Computed values

the reaction SiH3CH3* → SiH2CH3* + H* on Si-terminated NiSi2(111) precovered with 15.6 Ni per nm², 1.15 nm² cell | rev-vdW-DF2 | transition-state Si–H bond length for the bond being broken: 2.11 Å | absolute value of the transition-state imaginary frequency, frozen slab: 121 cm-1 | q_ads(TS), net Bader charge: 0.04 e | ZPE difference between transition state and initial state: -0.03 eV
CdTe, As_Te–Hᵢ, charge 0, atom: Cd with 1 As at 2.62 Å and 3 Te at 2.86 to 2.87 Å, 2.6 Å from the defect | DFT (r2SCAN) | ground-state Bader charge of Cd: 0.58 e | Bader charge difference Δq of Cd (defective minus pristine crystal): -0.02 e
3C-SiC, B_C–B_C, 3C polytype, charge -1, spin 1/2, about C2v symmetry, nucleus: Si with 3 C at 1.89 to 1.90 Å and 1 B at 1.92 Å, 1.92 Å from the atom with the most spin, mean of 4 alike | hybrid DFT (HSE06) | site spin magnetisation (Voronoi-cell integration): 0.002 electrons | Ns↑ − Ns↓ in the atom's PAW sphere: -0.002 electrons | PAW-sphere p spin population of the atom: -0.004 electrons | atomic d spin population ρd (PAW sphere): 0.004 electrons
a-InGaZnO (In:Ga:Zn = 1:4:1), O atom (bonded to 3 Ga; 3.59 Å from the defect) at an O vacancy holding one H (charge +1; as H on metal; the missing O was bonded to 1 In, 1 Ga and 1 Zn; nearest metals Ga at 2.1 Å, Zn at 2.1 Å, In at 2.7 Å, Ga at 2.7 Å and Zn at 3.1 Å) | DFT (r2SCAN) (remark: such values missed their lab check; a learned potential made the glass) | ¹⁷O NMR quadrupolar coupling parameter C_Q: 4.49 MHz | asymmetry parameter η of the electric field gradient tensor: 0.68
reaction in water from reactants Si(OH)(CH₃)(OSiH₃)₂ and H₃PO₄ to products CH₄ and Si(OH)(OSiH₃)₂(OP(O)(OH)₂), un-ionized molecules at 1 M in pure water, without explicit solvation | ωB97M-V/SMD//B3LYP-D4 (remark: checked against only a few measurements) | reaction free energy at 25 °C: -92.2 kJ mol⁻¹ | ΔrE (electronic): -106.0 kJ mol⁻¹
Si, point defect Cl_Si, charge 0, spin 1/2, about C1 symmetry, nucleus: Si with 4 Si at 2.35 to 2.36 Å, 6.81 Å from the atom with the most spin | DD-PBE0 on HSE06 geometries (remark: may be spin-contaminated) | site spin magnetisation (Voronoi-cell integration): -0.021 electrons
bare monoclinic ZrO2(-111), surface O atom (bonded to 3 Zr, and to Hf of the adsorbate; 0.8 Å below the adsorbate-free surface's top heavy atom) beside the adsorbed product of the step Hf(NMe2)3* → Hf(NMe2)2* + NMe2* (earlier: Hf(NMe2)4 dissociates at its bond to NMe2), coverage 0.75 per nm² | HSE06 ΔSCF on r²SCAN+rVV10 geometries (remark: its lab check passed, but had no case like this; the product may have lower forms) | EB(O 1s) (adsorbate-free surface E_vac = 0, calibrated to one experimental line): 535.61 eV | O 1s chemical shift referenced to the substrate's own O 1s line: 0.43 eV
amorphous GeS2, reaction S-S + H2 → S-H + H-S of one molecule with one S-S bond, at one 2.06 Å bond picked for a low transition state, for a low product and as typical, with the attacked S bonded to 1 S and 1 Ge, and the leaving S to 1 S and 1 Ge at an angle of 101° to the bond | transition-state theory on r²SCAN+rVV10 (remark: not checked against measurements; a learned potential made the glass; other bonds change too; no tunnelling or back reaction) | pre-exponential factor including the ZPE term at 900 °C (log10 of the value in s⁻¹): 10.4